bct Sn [I4/mmm, #139] by DFT-LDA -> density of states within about 0.2 eV of the Fermi level 0.525 states/eV per atom, mean Fermi velocity 15.36 10⁵ m/s, shear modulus (Hill average) 13.14 GPa, Young's modulus (Hill average) 36.66 GPa, elastic constant C11 67.22 GPa, elastic constant C12 53.30 GPa; vs lab value: Sn (I41/amd): shear modulus = 18.4 GPa (cast); Sn (body-centred tetragonal, I41/amd): Young's modulus = 55 GPa
Hf2CSi [R-3m, #166], +2% equibiaxial strain in (0001) by DFT (PBE) (remark: doubtful: the k-mesh, or the interpolation on it, may be too coarse) -> density of states within about 0.2 eV of the Fermi level 0.385 states/eV per atom, mean Fermi velocity 5.589 10⁵ m/s
Al2NiPt [P4/mmm, #123], strained +3.38% in shear between [010] and [001] by DFT (PBEsol) -> density of states within about 0.2 eV of the Fermi level 0.380 states/eV per atom, mean Fermi velocity 7.563 10⁵ m/s, energy relative to the unstrained cell 4.920 meV/atom, shear stress 3.600 GPa
PtTaSe4 [P2/m, #10], 2 GPa by PBE+D3(BJ) -> density of states within about 0.2 eV of the Fermi level 0.576 states/eV per atom
BiScNa2Sb [P4/nmm, #129], same cell size and shape as Na2NdBiSb by DFT (PBE) (remark: doubtful) -> density of states within about 0.2 eV of the Fermi level 0.347 states/eV per atom
shandite-type Sn2Ni3S2 [R-3m, #166], 20 GPa by DFT-LDA -> density of states within about 0.2 eV of the Fermi level 0.422 states/eV per atom
KNa3Ga6 [I4mm] by PW91 -> density of states within about 0.2 eV of the Fermi level 0.067 states/eV per atom
NiPtGe2 [Pmc2_1, #26], +3.6% equibiaxial strain in (001) by DFT (PBE) -> density of states within about 0.2 eV of the Fermi level 0.380 states/eV per atom, mean in-plane stress, positive in tension 4.419 GPa